DFT results

Rb₂Zn₅As₄ [Cmcm, orthorhombic]
functional: r²SCAN
energy of the cheapest swap of two unlike atoms: 2.42 eV

BeCdSi₂P₄ [I4̄, tetragonal], Mo on the Si site
functional: the study of a defect in HSE06 (with r²SCAN's lattice and size correction)
defect's donor level by HSE06, below the conduction-band bottom: 1.76 eV
defect's acceptor level by HSE06, above the valence-band top: 1.53 eV
defect's deepest level by HSE06, from the nearer band edge: 0.53 eV

HgAs₂ [P3̄m1, trigonal]
functional: r²SCAN+D4
density: 7.09 g/cm³

orthorhombic LGSe
functional: the study of doping limits (r²SCAN, against HSE06's band edges)
n-type doping limit below the conduction-band bottom: 0.53 eV
p-type doping limit above the valence-band top: 0.39 eV